Computed values

crystal	symmetry	theory	remark	formation enthalpy [eV per atom]
AuSbS3	Cmc2_1	r²SCAN+D3(BJ)	-	-0.22
SrAlZn2Si2	P-3m1	r²SCAN	-	-0.15
Ca6STeSe4	C2/m	PET-MAD-S 1.6 (machine-learned potential)	-	-2.27
BaMgO2	P3_121	GGA-PBEsol	-	-2.68
Sn2AsSe	R-3m	GGA-PBEsol	-	-0.24
Sc2TiSnN	P4/mmm	HSE	doubtful: it includes the strain energy of another functional's geometry	-1.11
Rh3CuTi4	P4/mmm	rev-vdW-DF2	-	-0.57
AuPbAs	R3m	PET-MAD-S 1.6+D3(BJ) (machine-learned potential)	-	0.21
RuNiP	P-62m	GGA-PBEsol	-	-0.56
Ti5V3	P4/mmm	r²SCAN	-	0.13
Pd7Ag	Fm-3m	MACE-MPA-0 (machine-learned potential)	-	-0.02
ordered Ba0.5Sr0.5	P-3m1	r²SCAN-L	-	0.02
Cu2VS4	P-42m	PET-MAD-S 1.6 (machine-learned potential)	doubtful: it includes the strain energy of another functional's geometry	-0.64
Ba3SiSe4O	R3m	MACE-MPA-0 (machine-learned potential)	-	-1.80
Ca2LaY	P4mm	r²SCAN	-	0.05
Sr3In2As4	C2/m	HSE	-	-0.94
MgSnTe2	R-3m	HSE	-	-0.60
Mg2Ni3As	R-3m	GGA-PBEsol	-	-0.40
Li2TiF6	Fm-3m	vdW-DF2	-	-3.22
TiSe2 (titanium(IV) selenide)	Fd-3m	GGA-PBEsol	-	-1.11
ZnPdCuSn	I-4m2	rev-vdW-DF2	-	-0.11
Sc2GaP	Cmcm	HSE	-	-1.18
Mg3ScS4	Cmmm	GGA-PBEsol	-	-1.55
Zr2TiSSe5	Cm	rVV10	-	-1.29